PBEsol gives monoclinic GaAl4P2N3 in C2 a ΔHf of -0.83 eV per atom.
PET-OMat-S (machine-learned potential) gives orthorhombic Gd3Pd5RhIn3 in Imm2 a ΔHf of -0.76 eV per atom.
PBEsol predicts that rhombohedral AuGaS2 in R-3m has a ΔHf of -0.41 eV per atom.
HSE06 predicts that monoclinic ZnGa2SeS3 in Cm has a ΔHf of -0.84 eV per atom.
PET-OMAD-S+D3(BJ) (machine-learned potential) predicts that Al5NP4 in R3m has a ΔHf of -0.52 eV per atom.
PET-MAD-S 1.6 (machine-learned potential) gives Zr3Ti6CN2 in C2/m a ΔHf of -0.93 eV per atom.
TM gives orthorhombic CaAg2SiS4 in I222 a ΔHf of -0.86 eV per atom.
r2SCAN+SOC gives orthorhombic TiTa2W3 in Cmm2 a ΔHf of 0.00 eV per atom.
AM05 predicts that tetragonal RbAgC2 in P4/mmm has a ΔHf of 0.42 eV per atom.
rev-vdW-DF2 predicts that Ca2MgPAs in Cmc21 (remark: doubtful: it includes the strain energy of another functional's geometry) has a ΔHf of -1.12 eV per atom.
HSE06 predicts that Sn5Si3 in Pm has a ΔHf of 0.15 eV per atom.
HSE06 gives tetragonal Zn3Ga in I4/mmm a ΔHf of 0.04 eV per atom.